First-principles data

Task: estimate the AM05 result for BaSrTiRuO6 (F-43m) (remark: doubtful: the cell and its end members may not have kept one structure).
Answer: energy of mixing from Sr2TiRuO6 and Ba2TiRuO6 in the Fm-3m structure 4.890 meV/atom